Computed values

* In0.1875Al0.5Ga0.3125P0.3125Sb0.6875/HgxCd1−xS (x = 0.5) heterostructure on a (110) InP substrate: HSE06 with spin–orbit coupling (remark: this method failed a lab check: barrier for electrons) barrier height for electrons going from In0.1875Al0.5Ga0.3125P0.3125Sb0.6875 to Hg0.5Cd0.5S -1.258 eV
* Pnma InSbS3(001) on Fm-3m K2Te(111): r2SCAN+rVV10 with HSE06 band edges barrier height for holes going from InSbS3 to K2Te -1.78 eV, barrier height for electrons going from K2Te to InSbS3 -2.41 eV
* film of ScGa2 on AlGaN2 (000-1): r2SCAN energy per unit interface area 0.66 J m⁻²
* film of Mo on Cd2SeTe (110): r2SCAN with HSE06 band edges (remark: this method failed a lab check: a barrier's change between two contacts on one III–V crystal; this method failed a lab check: a barrier's change between two nitrides or other such compounds on Si or Ge) E_c − E_F at the interface -0.40 eV, E_F − E_v at the interface 1.50 eV
* film of cubic TiRu (100) on cubic ScN (100): r2SCAN+rVV10 with HSE06 band edges (remark: this method failed a lab check: a barrier's change between two metals on one substrate) E_c − E_F at the interface -0.07 eV, E_F − E_v at the interface 1.00 eV
* TiO2 (110) [P42/mnm]/zinc-blende BN (110) heterointerface: r2SCAN+rVV10 with HSE06 band edges barrier height for holes going from TiO2 to BN -0.96 eV, barrier height for electrons going from BN to TiO2 -3.38 eV
* tetragonal Ti5Si4 (001)/B1 MgO (100): r2SCAN+rVV10 shortest nearest-neighbour distance across the interface 1.97 Å, interface dipole potential 1.35 eV
* Ag(111) on MgWO4(010) (wolframite structure): r2SCAN+rVV10 (remark: this method failed a lab check: a work of adhesion's change between two substrates) W_sep 0.55 J m⁻², W_adh (upper limit 2 × metal surface energy) 0.55 J m⁻², contact angle θ 124 deg
* film of hexagonal Ti2AlC (0001) on anosovite-type Ta3N5 (001): r2SCAN+rVV10 with HSE06 band edges (remark: this method failed a lab check: a barrier's change between two metals on one substrate) E_c − E_F at the interface 0.01 eV, E_F − E_v at the interface 2.23 eV
* film of hexagonal Ta2GaC (0001) on triclinic HfZrO4 (001) [baddeleyite (001)]: r2SCAN+rVV10 with HSE06 band edges (remark: this method failed a lab check: a barrier's change between two metals on one substrate) E_c − E_F at the interface 1.14 eV, E_F − E_v at the interface 4.22 eV
* Ti2N on CdS(10-10): r2SCAN with HSE06 band edges (remark: this method failed its lab check) E_c − E_F at the interface 0.06 eV, E_F − E_v at the interface 2.10 eV
* crystalline RuTi/Al2O3 gate stack, with 2 interfacial O atoms per nm²: r2SCAN (remark: a learned potential made the glass; this method failed its lab check) effective metal work function 4.160 eV
* film of cubic LuMg (110) on trigonal Te (10-10): r2SCAN+rVV10 with HSE06 band edges (remark: this method failed a lab check: a barrier's change between two metals on one substrate) E_c − E_F at the interface 0.44 eV, E_F − E_v at the interface -0.03 eV
* largely disordered LuMo/HfO2 gate stack: r2SCAN with HSE06 band edges (remark: a learned potential made the glass; doubtful) E_F − E_v at the interface 4.48 eV
* B3 AlSb (100)/tetragonal CdSnAs2 (100) heterointerface, coincidence cell 3: r2SCAN+rVV10 with dielectric-dependent hybrid r2SCAN band edges (remark: not checked against measurements) barrier height for holes going from AlSb to CdSnAs2 0.08 eV, barrier height for electrons going from CdSnAs2 to AlSb 1.57 eV
* film of body-centered cubic Ta (110) on tetragonal ZnSnP2 (110): r2SCAN+rVV10 with HSE06 band edges (remark: this method failed a lab check: a barrier's change between two metals on one substrate) E_c − E_F at the interface 1.05 eV, E_F − E_v at the interface 0.67 eV